Simulation summary

PBEsol+D3 run on Cd₂MgS₂Te (P3m1) (remark: doubtful: the gap is so narrow that the bands may be crossed or inverted) finished: calculated smallest valence-to-conduction band gap at the same k-point = 0.104 eV
PET-OMat-S (machine-learned potential) run on Pd₃Pt₃Cu₂ (Immm) finished: polycrystalline shear modulus in the Voigt-Reuss-Hill approximation = 57.41 GPa, isotropic Young's modulus in the Voigt–Reuss–Hill (VRH) scheme = 156.2 GPa, highest Gamma-point phonon wavenumber of the calculated cell = 220.9 cm-1, formation energy referenced to the P4/mmm phases of Pt₃Cu and Pd₃Cu = -16.68 meV atom⁻¹, polycrystalline Poisson's ratio ν (Hill average) = 0.360, longitudinal acoustic velocity (polycrystalline average) = 4.227 km s⁻¹
LDA run on PbZrP₂O₈ (P3̄m1) finished: min. optical phonon freq. at Γ (imag. as negative) = -71.88 cm-1
MACE-MPA-0+D3(BJ) (machine-learned potential) run on CN (Pnnm), uniaxial [010] strain of +1%, laterally clamped finished: total energy per atom referenced to zero strain = 0.781 meV atom⁻¹, uniaxial tensile stress (negative in compression) = 4.021 GPa
r²SCAN run on B₃AlPSb₃ (R3m) finished: unit-cell parameter a = 3.722 Å, unit cell dimension c = 37.69 Å, theoretical density = 5.022 g/cm3, mean NN distance = 2.270 Å
HSE06 run on Pd₂AuIn₄ (C2/m), +1.5% [010]/[001] shear strain finished: DOS within ~0.2 eV of E_F = 0.344 states/eV per atom, total energy per atom referenced to zero strain = 0.621 meV atom⁻¹, shear stress = 0.569 GPa
HSE06 run on Ga₃AlPAs₃ (R3m), at 4 gigapascals finished: calculated E_gap = 2.0 eV
r²SCAN run on YPdAg₄ (R3m) finished: formation energy from the elements = -0.3 eV per atom
PBEsol0+SOC run on In4GaP5 (I-4) finished: mean atomic volume = 24 Å^3/atom
PET-OMAD-S (machine-learned potential) run on BaCaMg (I4mm) finished: mean atomic volume = 39 Å^3/atom
RPA@r²SCAN run on ZnHfN₂ (P3m1) finished: formation energy from the elements = -1.1 eV per atom
PBEsol run on Ba₂CaTe₃ (P3̄m1) finished: mean atomic volume = 38 Å^3/atom